Calculated properties

Calculations on Pb₂HfTiO₆ (P4/mmm, tetragonal) (same cell size and shape as Pb₂HfZrO₆) with DFT-LDA yield a mean nearest-neighbour distance of 2.173 Å and a mean distance d_avg of the 6 nearest atoms from the Ti site of 2.016 Å.

Calculations on copper gallium oxide (P6₃/mmc, hexagonal) (same cell size and shape as CuInO₂) with GGA-PBEsol yield a mean nearest-neighbour distance of 1.959 Å and a mean distance d_avg of the 6 nearest atoms from the Ga site of 2.147 Å.

With GGA-PBE, we obtain for Mo₂CoNiP₂ (P6̄2m, hexagonal) (+1% (0001) biaxial strain, out-of-plane dimension fixed) a mean nearest-neighbour distance of 2.301 Å, a shortest P–neighbor distance in the first coordination shell of 2.209 Å and a maximum first-shell P–neighbour separation r_max of 2.443 Å.

Calculations on Ti₄ZnGeC₂ (P6̄m2, hexagonal) (+2% (101̄0) biaxial strain, out-of-plane dimension fixed) with GGA-PBE yield a mean nearest-neighbour distance of 2.306 Å, a shortest C–neighbor distance in the first coordination shell of 2.110 Å and a maximum first-shell C–neighbour separation r_max of 2.144 Å.

Calculations on In2ScAl2N5 (R3m) (on the lattice of In2GaAl2N5) with GGA-PBEsol yield a mean nearest-neighbour distance of 1.954 Å and a mean distance d_avg of the 4 nearest atoms from the Sc site of 2.033 Å.

With rev-vdW-DF2, we obtain for germanium selenide (P6₃/mmc, hexagonal) a mean nearest-neighbour distance of 2.847 Å, a unit-cell edge length a of 3.904 Å, a c-axis length of 6.953 Å and a d_min(Ge–any atom) of 2.847 Å.

With PBE+D3(BJ), we obtain for zirconium silicon telluride (P4/nmm, tetragonal) (+1% (100) biaxial strain, out-of-plane dimension fixed) a mean nearest-neighbour distance of 2.786 Å, a shortest Zr–neighbor distance in the first coordination shell of 2.806 Å and a maximum first-shell Zr–neighbour separation r_max of 2.912 Å.

Calculations on Ta₇NbC₂N₂ (Pm, monoclinic) (-3.6% (010) biaxial strain, out-of-plane dimension fixed) with r²SCAN yield a mean nearest-neighbour distance of 2.111 Å, a shortest C–neighbor distance in the first coordination shell of 2.117 Å and a maximum first-shell C–neighbour separation r_max of 2.152 Å.

Calculations on titanium orthosilicate (C222₁, orthorhombic) (same cell size and shape as GeSiO₄) with GGA-PBE yield a mean nearest-neighbour distance of 1.664 Å and a mean distance d_avg of the 4 nearest atoms from the Ti site of 1.814 Å.

Calculations on cubic strontium titanate (uniaxially strained by +2% along [001], zero transverse strain) with GGA-PBE yield a mean nearest-neighbour distance of 2.142 Å, a shortest Ti–neighbor distance in the first coordination shell of 1.971 Å and a maximum first-shell Ti–neighbour separation r_max of 2.011 Å.

With r²SCAN, we obtain for ordered In₀.₂₅Ga₀.₇₅N (P6₃mc, hexagonal) (under +3.38% shear between [11̄00] and [0001]) a mean nearest-neighbour distance of 1.971 Å, a shortest In–neighbor distance in the first coordination shell of 2.120 Å and a maximum first-shell In–neighbour separation r_max of 2.168 Å.

Calculations on Sb₂GaAs₃ (Imm2, orthorhombic) (same cell size and shape as In₂GaAs₃) with GGA-PBEsol yield a mean nearest-neighbour distance of 2.531 Å and a mean distance d_avg of the 4 nearest atoms from the Sb site of 2.749 Å.

With GGA-PBEsol, we obtain for a two-dimensional crystal of TaSnSe₄ (ε_xx = +3%, other strain components zero, x ∥ shortest lattice vector) a mean nearest-neighbour distance of 2.611 Å, a thickness between the outermost atoms of 3.080 Å, a shortest Ta–neighbor distance in the first coordination shell of 2.562 Å and a maximum first-shell Ta–neighbour separation r_max of 2.615 Å.

Calculations on a two-dimensional crystal of indium monofluoride with r²SCAN yield a mean nearest-neighbour distance of 2.304 Å, a thickness between the outermost atoms of 3.173 Å, a unit-cell edge length a of 4.558 Å, a unit-cell parameter b of 5.751 Å and a mean distance d_avg of the 5 nearest atoms from the In site of 2.693 Å.

With r²SCAN, we obtain for SnGe₂O₆ (C2, monoclinic) (+2.4% (001) biaxial strain, out-of-plane dimension fixed) a mean nearest-neighbour distance of 1.770 Å, a shortest O–neighbor distance in the first coordination shell of 1.739 Å and a maximum first-shell O–neighbour separation r_max of 1.949 Å.

With GGA-PBEsol, we obtain for PtCdAl2 (P-3m1) (on the lattice of PtZnAl2) a mean nearest-neighbour distance of 2.488 Å and a mean distance d_avg of the 8 nearest atoms from the Cd site of 2.734 Å.